Simulation summary

Ti (P63/mmc, hexagonal), isolated [10-10] nanowire with a diameter of 0.78 nm, made, periodic cell containing 14 atoms; PBEsol on rescaled r2SCAN geometries (remark: partly reconstructed from the ideal cut; a lower magnetic state may have been missed; functionals differ widely on its moments); density of states at the Fermi level 1.69 states/(eV atom)
Cu(100) (clean surface), ordered monolayer of the sulfonic acid C4H10O3S (R-SO3H → RSO3* + ½ H2, R = butyl), coverage 4.51 molecules nm⁻², 2 per surface cell; rev-vdW-DF2; number of tail bonds in the gauche conformation 0 per cell; avg. no. of bonds to substrate 3 per molecule; average O(molecule)–Cu(surface) bond distance 2.10 Å
ScF3(100) at its sixfold site, ligand transfer F* + SiCl2(CH3)2 → Cl* + SiFCl(CH3)2, which hands Cl to a top Sc atom (originally bonded to 6 F), 1.62 nm² cell; rev-vdW-DF2//r2SCAN+rVV10 (remark: r2SCAN+rVV10 missed its lab check on barriers; a lower path may exist; a more strongly bound state lies off this path; other bonds change too; the barrier may be largely the molecule's release from another site; the saddle covers only part of the step); highest overall barrier between any state and a later state, with the desorption step counted 0.82 eV
zinc-blende BP (F-43m), La on B's site, charge +1, 1 unpaired electron, La relaxed off the site; r2SCAN meta-GGA (remark: rough, as its electronic state depends on the k-points; rough, as an atom is too loosely held to be harmonic); minimum principal value of the onsite force-constant tensor Φii of the lanthanum atom 6.6 eV/Å²; La self-force constant in the principal direction of intermediate stiffness 17.6 eV/Å²; on-site spring constant k_max of lanthanum in the direction of greatest stiffness 24.9 eV/Å²
amorphous Ga-Zn oxide (Ga:Zn = 5:1), Ga atom (bonded to 5 O at 1.87 to 1.98 Å), defect-free, quenched sample 7; HSE06 on r2SCAN geometries (remark: such values missed their lab check; a learned potential made the glass); C_Q(⁷¹Ga) 14.4 MHz
isolated N adatom on the fully condensed, siloxane-capped α-quartz SiO2(0001) surface; r2SCAN+rVV10 (remark: not checked against measurements; the adatom is metastable, as it's lower once it enters or rearranges the surface); Eb of the adatom relative to the free atom (negative = bound) -0.074 eV
3C-GaP, Pb-for-Ga substitution; HSE06 hybrid DFT (remark: this method missed its lab check on levels); emission linewidth at room temperature for hole capture by the 0 charge state 0.28 eV
wurtzite AlN (P63mc, hexagonal), complex formed by a B-for-Al substitution and a native N interstitial, charge +1, spin 1, about Cs symmetry, nucleus: N with 1 N at 1.27 Å and 2 Al at 1.89 Å, part of the defect, 1.27 Å from the atom with the most spin; r2SCAN on HSE06 geometries (remark: the ground state is unsure; in a test radical the isotropic part was over 25% off the all-electron value); ¹⁴N isotropic hyperfine coupling constant 18.8 MHz; dipolar hyperfine coupling T of ¹⁴N (A∥ = A_iso + 2T) 11.5 MHz
CH2CHCH on η2-CuAl(001), Al/Cu termination, axes chosen so that b < c < a; r2SCAN+rVV10//rev-vdW-DF2 (remark: the same calculation in rev-vdW-DF2 missed its lab check); formation energy ΔEf with respect to gaseous CH4 and H2 3.11 eV
hexagonal GaN, complex formed by a Sc-for-Ga substitution and a F interstitial defect, charge 0, spin 1/2, about Cs symmetry, nucleus: Ga with 4 N at 1.95 to 1.96 Å, 2.7 Å from the atom with the most spin; DD-PBE0 on HSE06 geometries (remark: this charge is never the stable one; the isotropic part lacks core polarization); A_iso(⁶⁹Ga) -22.3 MHz; axial hyperfine coupling constant b of ⁶⁹Ga (with A∥ = a + 2b) 0.71 MHz
adsorbate-free Al (111) facet, Cl atom (bonded to Al of the surface) of reacted Si2Cl6 (split into Cl5Si2 (on Al) and Cl (on Al)), adsorbed at a surface density of 0.91 × 10¹⁴ per cm²; r2SCAN+rVV10 (remark: other products may be lower); bond length between adsorbate Cl and surface Al 2.21 Å; z − z(top heavy atom of the adsorbate-free surface) 2.6 Å
amorphous Ga-Zn oxide (Ga:Zn = 1:1), Ga atom (with a share of the trapped electrons; neighbours O at 1.85, 1.96 and 2.31 Å; nearest metal Zn at 2.47 Å; 2.63 Å from the defect) at an O vacancy holding one H (charge -1; as H on metal; the missing O was bonded to 2 Ga and 1 Zn; nearest metals Ga at 1.9 Å, Zn at 2.1 Å, Ga at 2.6 Å, Zn at 3.0 Å and Zn at 3.1 Å); LAK ΔSCF on r2SCAN geometries (remark: not checked against measurements; a learned potential made the glass; metals trap two of the electrons; without the cell's charged background, about 0.2 eV higher per unit of positive charge); ΔBE(Ga 2p) relative to the Ga mean in the defect-free film -0.17 eV
aqueous conversion of [VO(HPO4)(H2O)4] (distorted octahedral, doublet, ligand bound by 1 phosphoryl O, protonated at phosphoryl O) to [VO(HPO4)(H2O)3] (octahedral, doublet, ligand bound by 2 phosphoryl O, protonated at phosphoryl O), balanced by liquid water; ligand, in any protonation state: phosphate; ωB97M-V/SMD//B3LYP-D4 with no outer waters (remark: not checked against measurements); standard free energy change ΔG° at 25 °C -2.8 kJ/mol
dissociation of adsorbed HCOOH into adsorbed CHOH and O on Rh(111) with 1.9 preadsorbed Cp ligands per nm², in-plane cell area 1.57 nm²; r2SCAN+rVV10//rev-vdW-DF2 (remark: the same calculation in rev-vdW-DF2 missed its lab check on clean surfaces' barriers; the slab's lower magnetic state isn't used; the clean surface's cell may differ in width); transition-state energy relative to that on the clean surface, both referenced to the gas phase -0.05 eV
low-density a-InGaZnO4 model with ρ = 5.24 g·cm⁻³, Zn atom (neighbours O at 1.86 and 1.97 Å; H at 1.57 Å; nearest metal Ga at 2.99 Å; 1.57 Å from the defect) at an O vacancy with one H 3.7 Å away (charge -1; as H on metal; the missing O was bonded to 1 In and 2 Zn; the metals nearest to the vacant site are In at 1.7 Å, Zn at 1.8 Å, Zn at 1.9 Å, Zn at 2.5 Å and Zn at 3.2 Å); LAK ΔSCF on r2SCAN geometries (remark: not checked against measurements; a learned potential made the glass; metals trap two of the electrons, and in HSE06 such forms are almost never as stable as charge +1; without the cell's charged background, about 0.2 eV higher per unit of positive charge); ΔBE(Zn 2p) relative to the Zn mean in the defect-free film 0.54 eV
layered hexagonal AlN alloyed with Ca and Ge (4.17% and 4.17% of the cation sublattice, respectively), flat layers imposed, fully relaxed Al44Ca2Ge2N48 supercell, one special quasi-random structure; HSE06 on r2SCAN+rVV10 geometries (remark: this method missed its lab check); theoretical band gap (counting any defect levels) 3.9 eV
Hf0.5Zr0.5O2 on SiO2/Si(001), interstitial H (charge -1; 1.6 Å into the amorphous Hf0.5Zr0.5O2 from the SiO2/Hf0.5Zr0.5O2 interface nearest the channel's lower face; nearest its centre are H at 0.0 Å, Hf at 1.8 Å and O at 2.4 Å) in a stack; PBEsol on HSE06 geometries (remark: atoms' shifts narrowly missed their lab check; one small model of the interface; includes a wider rearrangement of the stack); initial-state contribution to the defect-induced O 1s binding-energy shift of an atom 2.6 Å from the defect's center 0.10 eV; initial-state O 1s core-electron binding energy shift (ΔCEBE) induced by the defect on one atom lying 2.8 Å from its centre, the lower in value of 2 classes at that radius -0.16 eV; initial-state O 1s core-level shift (CLS) in binding energy due to the defect for a single atom at 2.8 Å from its centre (higher in value of 2 inequivalent sites there) 0.05 eV; initial-state contribution to the defect-induced Si 2p binding-energy shift of an atom 2.9 Å from the defect's center -0.31 eV; initial-state contribution to the defect-induced Zr 3d binding-energy shift of an atom 3.3 Å from the defect's center -0.08 eV; initial-state contribution to the defect-induced O 1s binding-energy shift of an atom 3.3 Å from the defect's center 0.04 eV
scission of surface-bound W(CO)4 into surface-bound W(CO)3 and CO on W(110); harmonic transition-state theory on optB88-vdW//rev-vdW-DF2 (remark: the same calculation in rev-vdW-DF2 missed its lab check on barriers; a ligand is bound by another atom than usual); log10 of the forward rate coefficient in s⁻¹ at 200 °C 5.1
amorphous In-Ga-Zn oxide (In:Ga:Zn = 3:2:1), O atom (neighbours Ga at 1.80 Å (which has 4 O), Ga at 1.89 Å (3 O), Zn at 1.94 Å (4 O); 3.0 Å from the defect) at an O vacancy (charge 0; the missing O was bonded to 1 In, 1 Ga and 1 Zn; nearest metals Zn at 1.5 Å, Ga at 1.7 Å, In at 2.5 Å, In at 3.1 Å and Ga at 3.4 Å); LAK ΔSCF on r2SCAN geometries (remark: not checked against measurements; a learned potential made the glass); ΔBE(O 1s) relative to the O mean in the defect-free film 0.15 eV
θ-Al2O3 (C2/m, monoclinic), complex formed by a N-for-O substitution and a N-for-O substitution, lowest-energy configuration for each charge state; HSE06 hybrid DFT (remark: the pair may not be bound; its two charges lie on unlike sites or axes; not checked against measurements); (0/2-) CTL above the VBM 3.96 eV; pressure coefficient of the (0/-2) transition level relative to the valence band maximum 13 meV/GPa; pressure dependence of the (0/-2) level depth below EC, d(EC − ET)/dP 33 meV/GPa
adsorbate-free Ru (0001) facet, C atom (in C5O5W; bonded to O and W, and to 3 Ru of the surface) of the adsorbed product of the step W(CO)6 → W(CO)5* + CO*, adsorbed at a surface density of 0.99 × 10¹⁴ per cm²; r2SCAN ΔSCF on r2SCAN+rVV10 geometries (remark: its lab check passed, but had no case like this; the product may have lower forms); BE(C 1s) relative to the Fermi edge with single-line experimental calibration 285.33 eV
bond scission in HCOOH* to give HCO* and OH* on Ir(111) with a pre-existing PF3 adlayer of density 2.9 nm⁻², in-plane cell area 1.03 nm²; r2SCAN+rVV10//rev-vdW-DF2 (remark: the same calculation in rev-vdW-DF2 missed its lab check on clean surfaces' barriers; any barrier to entering the layer is left out); TS energy vs. gas-phase reactant -0.60 eV
Al(CH3)3 adsorbed on Al-terminated D023-ZrAl3(110); rev-vdW-DF2 (remark: some starts fell apart, so it may be short-lived); ΔZPE of adsorption 0.03 eV; net charge of the adsorbed species by Bader analysis -1.06 e; ΔΦ upon adsorption (1 adsorbate per 1.47 nm²) -0.26 eV; highest harmonic vibrational frequency of the adsorbate 3001 cm^-1
4H-SiC (P63mc), F on C's site next to P on C's site, 4H polytype, charge +1, spin 1/2, on the quasi-cubic site of C and the quasi-cubic site of C, about C1 symmetry, nucleus: Si with 3 C at 1.86 to 1.88 Å, with the most spin; r2SCAN on HSE06 geometries; spin-up minus spin-down electron count in the atom's Voronoi cell 0.407 electrons
B at the coincidence-lattice interface between Cu(111) and Si-terminated 3C-SiC(111), 1 solute per 0.72 nm², 13:9 surface unit cell match, twist angle 13.9°, SiC strain -1.4% and -1.4%; RPBE (remark: not checked against measurements; an idealized interface, with no sites tried inside the SiC); solute binding energy at the most stable site relative to an interstitial site in bulk Cu, negative if bound -0.86 eV
gaseous TiCp(NMe2)3, name: (cyclopentadienyl)tris(dimethylamido)titanium; G0W0@ωB97X-D3(BJ)//ωB97X-D3(BJ) (remark: not checked against measurements); negative of the energy of occupied level 7 relative to vacuum, counted from the highest, degenerate levels grouped 12.5 eV; negative of the energy of occupied level 8 relative to vacuum, counted from the highest, degenerate levels grouped 13.1 eV; negative of the energy of occupied level 9 relative to vacuum, counted from the highest, degenerate levels grouped 13.4 eV; negative of the energy of occupied level 10 relative to vacuum, counted from the highest, degenerate levels grouped 13.5 eV; negative of the energy of occupied level 11 relative to vacuum, counted from the highest, degenerate levels grouped 14.5 eV; negative of the energy of occupied level 12 relative to vacuum, counted from the highest, degenerate levels grouped 14.8 eV
PtAl2 (Fm-3m), free-standing 1.67 nm thick (100) film, 11 atomic layers, both faces Al-terminated; PBEsol on rescaled r2SCAN geometries; density of states at the Fermi level 0.349 states/(eV atom)
GaN (P63mc) with Hg on 2.78% of the Ga sites (1.2×10²¹ cm⁻³), periodic array of neutral dopants, at the undoped r2SCAN lattice, no spin-orbit coupling; LAK on r2SCAN geometries (remark: not checked against measurements; its carriers are neither clearly free nor bound); magnetic moment per impurity atom 1 μB; magnetisation projected onto the Hg atom 0.08 μB; spin moment on the atoms adjacent to Hg 0.50 μB
indium gallium oxide (amorphous, 2 In per 1 Ga), O atom (bonded to 2 In and 1 Ga; 2.86 Å from the defect) at interstitial H (charge -1; as a hydroxyl; nearest metals In at 2.5 Å, Ga at 2.6 Å, In at 2.6 Å, In at 2.7 Å and In at 3.3 Å); HSE06 on r2SCAN geometries (remark: such values missed their lab check; a learned potential made the glass; metals trap two of the electrons, and in HSE06 such forms are almost never as stable as charge +1); ¹⁷O C_Q 4.61 MHz
IrO2 (P42/mnm, tetragonal), vacancy-mediated Zr diffusion, substitutional on the Ir site, paired with V_Ir; r2SCAN meta-GGA (remark: not checked against measurements; a structure wasn't relaxed in its final electronic state; activation energies built on it missed their lab check); activation energy for migration in the [001] direction 4.96 eV; upper bound on the barrier to 3D long-range migration, Em 5.09 eV; energy of the highest solute–vacancy exchange transition state above the lowest-energy solute–vacancy pair 2.71 eV
β-Si3N4(0001) with 6.0 NH2 and 6.0 NH per nm², band of the N-H stretch of hydrogen-bonded NH bonded to two Si (one mode per cell) at the reacting site after the step Ru(dmbd)(CO)3 → Ru(dmbd)(CO)2* + CO (dmbd = 2,3-dimethylbutadiene), 1.5 nm² cell; r2SCAN+rVV10 (remark: not checked against measurements; the product may have lower forms); IIR per cell (E ⊥ surface) 3.0 km/mol
reaction Cu(Me-amd)* → Cu* + Me-amd* on Al-terminated θ-CuAl2(001) precovered with 16.4 H per nm², 1.46 nm² cell, Me-amd: N,N'-dimethylacetamidinate; rev-vdW-DF2 (remark: this method missed its lab check on clean surfaces' barriers; the saddle has no imaginary mode on a rigid slab; the surface itself rearranges; the layer rearranges into a higher form than its reference, and a lower one may exist; the search may have missed a lower arrangement of the layer; may include a further rebuilding of the surface); TS energy vs. gas-phase reactant -4.15 eV